Formula, Symmetry, Method, Specific heat at constant volume at 298 K [J/g·K]
silver scandium titanium sulfide Ag2Sc2TiS6, #162, DFT-r2SCAN, 0.460
Lu3AlO6, Cmc21, DFT-r2SCAN, 0.293
Ag3TaSe2S2, Cmm2, r2SCAN+rVV10, 0.257
BaGe6N8, #44, DFT-r2SCAN, 0.382
sodium aluminum double tungstate, #15, DFT-r2SCAN, 0.399
iron gold fluoride FeAuF6, #148, r2SCAN+U, 0.463
barium nickel oxide BaNi4O8, #166, r2SCAN+U, 0.460
magnesium platinum oxide Mg2Pt3O8, #12, DFT-r2SCAN, 0.307